DFT results

orthorhombic perovskite calcium hafnium sulfide, point defect La_{Ca}, at the defect's most favorable μ limit | r²SCAN with HSE06 band edges | E_f(q = +1, EF = E_VBM): -2.17 eV | E_f(q = 0, EF = E_VBM): 0.17 eV
Cd2BeO3 (Cmc21, #36), point defect Al_{Be}, at the defect's most favorable μ limit | r²SCAN with HSE06 band edges (remark: further charges may be stable; Its formation energy is below zero at every Fermi level, so either the crystal takes up this defect in bulk, or a competing phase that would limit it isn't listed) | E_f(q = +1, EF = E_VBM): -2.53 eV | E_f(q = 0, EF = E_VBM): -0.41 eV
TbHo3S6 (P21/m), Mg on Tb's site, in the growth that favours it most | r²SCAN with HSE06 band edges (remark: further charges may be stable) | E_f(q = +1, EF = E_VBM): 1.27 eV | E_f(q = -1, EF = E_VBM): 2.03 eV
half-Heusler yttrium platinum antimonide, point defect V_{Sb}, at the defect's most favorable μ limit | r²SCAN with HSE06 band edges (remark: further charges may be stable) | E_f(q = +2, EF = E_VBM): 3.46 eV | E_f(q = +1, EF = E_VBM): 2.76 eV | E_f(q = 0, EF = E_VBM): 2.88 eV | E_f(q = -1, EF = E_VBM): 3.48 eV
trigonal tellurium (P3121, #152), point defect As_{Te}, at the defect's most favorable μ limit | r²SCAN+rVV10 with HSE06 band edges | E_f(q = 0, EF = E_VBM): 0.56 eV | E_f(q = -1, EF = E_VBM): 0.56 eV
B4C (tetraboron carbide) (Cm, #8), point defect Si_{C}, 2a site (0.2, 0, 0.99), most favorable growth conditions for the defect | r²SCAN with HSE06 band edges | E_f(q = 0, EF = E_VBM): 0.97 eV | E_f(q = -1, EF = E_VBM): 4.83 eV | E_f(q = -2, EF = E_VBM): 8.74 eV
BiPS4 (bismuth tetrathiophosphate) (Ibca, #73), point defect Cl_{S}, 16f site at (0.1, 0.11, 0.5), most favorable growth conditions for the defect | r²SCAN+rVV10 with HSE06 band edges | E_f(q = +1, EF = E_VBM): -0.97 eV | E_f(q = -1, EF = E_VBM): 3.01 eV
Cd4Al6MoO16 (I-43m, #217), point defect In_{Cd}, at the defect's most favorable μ limit | r²SCAN with HSE06 band edges | E_f(q = +1, EF = E_VBM): -2.46 eV | E_f(q = 0, EF = E_VBM): 1.47 eV | E_f(q = -1, EF = E_VBM): 5.85 eV